| Compound | System | Method | Remark | Result |
|---|---|---|---|---|
| aminated monoclinic HfO2(001) (bridging NH2: 3.8 nm⁻², bridging OH: 3.8 nm⁻²) | C atom (bonded to H, N and C; one of 2 alike) of intact adsorbed pyridine, coverage 0.95 per nm² | HSE06 ΔSCF on r2SCAN+rVV10 geometries | not checked against measurements; the surface is metastable, as it has a lower form; less sure, as electrons probably drifted into a level that the hole pulls down | ΔBE(C 1s) relative to C bonded to H, N and C in gaseous pyridine -0.68 eV |
| hydroxylated α-cristobalite SiO2(101) (single silanols, 4.9 OH/nm²) | C atom (in C10H10O3Y; bonded to H, O and 2 C; one of 2 alike) of the adsorbed product of the step O-Y(C5H5)2* + O3 → O-Y(C5H5)(C5H5O3)* (earlier: YCp3 binds at O-H and loses Cp as CpH), coverage 0.61 per nm² | PBEsol ΔSCF on r2SCAN+rVV10 geometries | not checked against measurements; the product may have lower forms | core-level C 1s binding-energy shift (relative to C bonded to H, 2 C and Y in gaseous YCp3) 1.94 eV |